GGA-PBEsol predicts that V3FeCo4 (I4/mmm) (at 5 GPa) has a lattice constant a of 3.510 Å, a lattice constant c of 13.87 Å, a density of 8.634 g/cm³, a mean distance to the nearest neighbour of 2.443 Å, a shortest distance from Co to its first shell of neighbours of 2.433 Å and a longest distance from Co to its first shell of neighbours of 2.533 Å.
r²SCAN predicts that boron oxide-I (under uniaxial strain of -1.5% in the [0001] direction) has a lattice constant a of 4.350 Å, a lattice constant c of 8.230 Å, a density of 2.571 g/cm³, a mean distance to the nearest neighbour of 1.368 Å, a shortest distance from B to its first shell of neighbours of 1.366 Å and a longest distance from B to its first shell of neighbours of 1.374 Å. Experiment gives unstrained B2O3 (B2O3-I (hexagonal), P3121) a density of 2.56 g/cm³. Experiment gives unstrained B2O3 (hexagonal, P3121) a = 4.33, c = 8.32 Å.